Crystal; Space group; Functional; Remark; Maximum zone-center phonon frequency (no LO-TO splitting) [cm-1]
cubic Fe2Rh6B; Fm-3m, No. 225; DFT (PBEsol); without LO-TO splitting; 678
monoclinic In5NP2As2; Cm, No. 8; DFT (PBEsol); without LO-TO splitting; 493
tetragonal RuPt5; P4/mmm, No. 123; SevenNet-l3i5 (machine-learned potential); without LO-TO splitting; 225
tetragonal VCo3Ni4; I4/mmm, No. 139; DFT (PBEsol); without LO-TO splitting; 284
tetragonal Ta4PtNi; P4/mcc, No. 124; PET-OMat-S (machine-learned potential); without LO-TO splitting; 282
rhombohedral MgSnGe2O6; R3, No. 146; rVV10; without LO-TO splitting; 591
ZrVSe4; P2/m; r2SCAN+D3(BJ); without LO-TO splitting; 265
LaCoAs2; P4/nmm; r2SCAN meta-GGA; "doubtful; without LO-TO splitting"; 262
Cd2Zn3Se2Te3; Cm; PET-OMat-S (machine-learned potential); without LO-TO splitting; 192
tetragonal Nb8Ru; I4/mmm, No. 139; DFT (PBEsol); without LO-TO splitting; 228
Co4PtNi; Pmm2; EAM (force field); without LO-TO splitting; 301
orthorhombic MnAu5Cu6; Immm, No. 71; DFT (PBEsol); without LO-TO splitting; 219
monoclinic Ag2Zn3Ga2; C2/m, No. 12; DFT (PBEsol); "doubtful: it relaxed to a cell whose proportions differ from the given one's by over 8%; without LO-TO splitting"; 180
rhombohedral FeNi6; R-3, No. 148; DFT (PBEsol); without LO-TO splitting; 286
trigonal Ti2Ni3Cu; P-3m1, No. 164; PET-OMat-S (machine-learned potential); without LO-TO splitting; 276
tetragonal SnHg3S4; I-42m, No. 121; PET-OMat-S (machine-learned potential); without LO-TO splitting; 244
orthorhombic Y5SbBi4; Immm, No. 71; DFT (PBEsol); without LO-TO splitting; 164
tetragonal Co3NiCu3; I4mm, No. 107; EAM (force field); without LO-TO splitting; 299
Sc4TiN5; I4/mmm; PET-OMAD-S (machine-learned potential); without LO-TO splitting; 643
orthorhombic Y2BiSbO8; Cmmm, No. 65; SevenNet-0 (machine-learned potential); without LO-TO splitting; 667
orthorhombic CoPd2Ni5; Immm, No. 71; PET-OMat-S (machine-learned potential); without LO-TO splitting; 279
trigonal Ba2SrSb2; P-3m1, No. 164; SevenNet-0 (machine-learned potential); without LO-TO splitting; 76
orthorhombic Rh3Ni; Pmmm, No. 47; DFT (PBEsol); without LO-TO splitting; 250
orthorhombic MgPtPd4; Cmmm, No. 65; DFT (PBEsol); without LO-TO splitting; 280
orthorhombic CaCuBi; Pnma, No. 62; SevenNet-0 (machine-learned potential); without LO-TO splitting; 146
tetragonal Ru5Pt4; I4/mmm, No. 139; DFT (PBEsol); without LO-TO splitting; 242
monoclinic W4Mo3; C2/m, No. 12; DFT (PBEsol); without LO-TO splitting; 249
hexagonal ScZnIn; P-62m, No. 189; SevenNet-l3i5 (machine-learned potential); without LO-TO splitting; 174
tetragonal Pt2CuIn; I4/mmm, No. 139; DFT (PBEsol); without LO-TO splitting; 200
KIn2ClBr2; I4/mmm; PET-MAD-S 1.6 (machine-learned potential); without LO-TO splitting; 130
tetragonal Cd5SeTe4; I-4m2, No. 119; DFT (PBEsol); without LO-TO splitting; 171
monoclinic HfPtSi; P2_1/m, No. 11; PET-OMat-S (machine-learned potential); without LO-TO splitting; 386